scandium rhodium oxide Sc3RhO6 in R-3; r2SCAN; vibrational free energy (50 K): 71 meV/atom; vibrational free energy (100 K): 70 meV/atom; vibrational free energy (200 K): 64 meV/atom; vibrational free energy (298 K): 50 meV/atom; vibrational free energy (600 K): -25 meV/atom; vibrational free energy (1000 K): -180 meV/atom
intermetallic TiCuSn in P63mc; r2SCAN; mean phonon frequency (Ti): 193 cm-1; mean phonon frequency (Cu): 148 cm-1; mean phonon frequency (Sn): 139 cm-1
johachidolite CaAlB3O7, holes; HSE06 + spin-orbit coupling; Seebeck coefficient at 900 K (doping 1e+18 per cm³): 832 μV/K; Seebeck coefficient at 900 K (doping 1e+19 per cm³): 633 μV/K; Seebeck coefficient at 900 K (doping 1e+20 per cm³): 435 μV/K; Seebeck coefficient at 900 K (doping 1e+21 per cm³): 236 μV/K
MnGa2Se4 in I-42m, at 600 K; r2SCAN; lattice thermal conductivity (a): 4.8 W/(m K); lattice thermal conductivity (b): 4.8 W/(m K); lattice thermal conductivity (c): 2.8 W/(m K)